First-principles data

compound & symmetry & case & theory & result & measured \\
\hline
orthorhombic Ru4Ga3Ge & Pmmm & - & DFT-r2SCAN & crystal density 10.55 g/cm3; energy relative to competing phases 2 meV atom⁻¹; E_coh per atom 5.01 eV per atom; DOS at the Fermi level 0.77 per eV per atom & - \\
Ti2Au2C & P-3m1 & - & DFT-r2SCAN & crystal density 11.32 g/cm3; energy relative to competing phases 42 meV atom⁻¹; E_coh per atom 5.41 eV per atom; DOS at the Fermi level 0.43 per eV per atom & - \\
monoclinic CaAgHgScO4 & P2/m & - & DFT-r2SCAN & crystal density 6.26 g/cm3; energy relative to competing phases 29 meV atom⁻¹; E_coh per atom 4.78 eV per atom & - \\
monoclinic NdBi15SbOSe10 & Pm & - & r²SCAN+rVV10 & crystal density 8.14 g/cm3; energy relative to competing phases 79 meV atom⁻¹; DOS at the Fermi level 0.13 per eV per atom & - \\
trigonal Ni2Sn4Te & P-3m1 & - & DFT-r2SCAN & crystal density 7.30 g/cm3; E_coh per atom 3.62 eV per atom; DOS at the Fermi level 0.447 per eV per atom & - \\
cubic MnFe6Si & Pm-3 & - & DFT-r2SCAN & crystal density 7.34 g/cm3; energy relative to competing phases 126 meV atom⁻¹; E_coh per atom 4.50 eV per atom; DOS at the Fermi level 0.82 per eV per atom & - \\
triclinic Au3Sb4P8IF48 & P-1 & - & HSE06+D3 & crystal density 3.67 g/cm3 & - \\
triclinic CsIn2Te4 & P-1 & - & r²SCAN+rVV10 & crystal density 5.07 g/cm3; E_coh per atom 2.92 eV per atom & - \\
hexagonal Pd4B & P6_3/mmc & - & DFT-r2SCAN & crystal density 10.51 g/cm3; energy relative to competing phases 154 meV atom⁻¹; E_coh per atom 4.61 eV per atom; DOS at the Fermi level 0.45 per eV per atom & - \\
Cd16Ge15RuN32 & P1 & - & r²SCANh & crystal density 6.82 g/cm3; energy relative to competing phases 50 meV atom⁻¹ & - \\
monoclinic BiZn7O3F13 & P2_1/m & - & r²SCAN+rVV10 & crystal density 5.70 g/cm3; energy relative to competing phases 39 meV atom⁻¹; E_coh per atom 3.76 eV per atom & - \\
CaLa2PdO6 & P21/c & - & DFT-r2SCAN & crystal density 6.32 g/cm3; energy relative to competing phases -33 meV atom⁻¹; E_coh per atom 5.83 eV per atom & - \\
BaSrTa2O4N2 & Pmma & - & r²SCAN+rVV10 & crystal density 8.43 g/cm3; energy relative to competing phases 5 meV atom⁻¹; E_coh per atom 6.92 eV per atom & - \\
RuBe3 & P63/mmc & - & DFT-r2SCAN & crystal density 5.75 g/cm3; E_coh per atom 4.75 eV per atom; DOS at the Fermi level 0.268 per eV per atom & - \\
hexagonal Mg2CdAs2 & P6_3mc & no spin & DFT-r2SCAN & crystal density 4.23 g/cm3; E_coh per atom 2.60 eV per atom & - \\
trigonal Lu2Zr11C12 & P-3 & - & DFT-r2SCAN & crystal density 7.18 g/cm3; energy relative to competing phases 23 meV atom⁻¹; E_coh per atom 7.42 eV per atom; DOS at the Fermi level 0.15 per eV per atom & - \\
monoclinic Si2S3Cl2 & C2/m & - & optB86b-vdW & crystal density 1.99 g/cm3; energy relative to competing phases 34 meV atom⁻¹ & - \\
AsPSe3 & Pnn2 & - & r²SCAN+D4 & crystal density 4.31 g/cm3; energy relative to competing phases 10 meV atom⁻¹ & - \\
monoclinic RhCu3H & C2/m & - & DFT-r2SCAN & crystal density 9.50 g/cm3; energy relative to competing phases 27 meV atom⁻¹; E_coh per atom 3.88 eV per atom; DOS at the Fermi level 0.37 per eV per atom & - \\
orthorhombic Ta2Nb3O12 & Pbcn & - & DFT-r2SCAN & crystal density 4.46 g/cm3; energy relative to competing phases 98 meV atom⁻¹; E_coh per atom 6.94 eV per atom; DOS at the Fermi level 0.32 per eV per atom & - \\
tetragonal Sc4SnSe3 & I4/mmm & - & DFT-PBEsol & crystal density 5.31 g/cm3; energy relative to competing phases 59 meV atom⁻¹; DOS at the Fermi level 0.43 per eV per atom & - \\
HfZr3Sn4O12 & Pc & - & DFT-r2SCAN & crystal density 6.53 g/cm3; E_coh per atom 6.31 eV per atom & - \\
rock-salt MgSe & Fm-3m & - & DFT-r2SCAN & crystal density 4.17 g/cm3; energy relative to competing phases 10 meV atom⁻¹ & density 4.21 g/cm³ (rock salt) \\
tetragonal Mg3FePt12 & P4/mmm & - & DFT-r2SCAN & crystal density 17.05 g/cm3; energy relative to competing phases 1 meV atom⁻¹; E_coh per atom 5.42 eV per atom; DOS at the Fermi level 0.82 per eV per atom & - \\
trigonal NiPd2 & P-3m1 & - & DFT-r2SCAN & crystal density 10.87 g/cm3; energy relative to competing phases 5 meV atom⁻¹; E_coh per atom 4.30 eV per atom; DOS at the Fermi level 0.54 per eV per atom & - \\
YHf5Zr9O29Cl & P1 & - & SCAN & crystal density 6.76 g/cm3 & - \\
orthorhombic Zr2In2Si3Te & Pmmn & - & r²SCAN+rVV10 & crystal density 6.18 g/cm3; energy relative to competing phases 26 meV atom⁻¹; E_coh per atom 4.87 eV per atom; DOS at the Fermi level 0.27 per eV per atom & - \\
orthorhombic Cu(NO3)2 & Fdd2 & - & r²SCAN+U+rVV10 & crystal density 2.49 g/cm3; energy relative to competing phases 32 meV atom⁻¹ & - \\
hexagonal YMnO3 & P6_3cm & - & r²SCAN+U & crystal density 5.12 g/cm3; energy relative to competing phases -30 meV atom⁻¹ & density 5.14 g/cm³ (hexagonal, single crystal) \\
trigonal Cd3Zn6Al2S11 & P31m & - & r²SCAN+rVV10 & crystal density 4.09 g/cm3; energy relative to competing phases 10 meV atom⁻¹; E_coh per atom 3.48 eV per atom & - \\
CaY(BO3)(CO3) & P2/c & - & DFT-r2SCAN & crystal density 3.37 g/cm3; energy relative to competing phases 40 meV atom⁻¹; E_coh per atom 6.57 eV per atom & - \\
La2WMoSb2O12 & P21 & - & DFT-r2SCAN & crystal density 6.05 g/cm3; energy relative to competing phases 61 meV atom⁻¹; E_coh per atom 5.84 eV per atom & - \\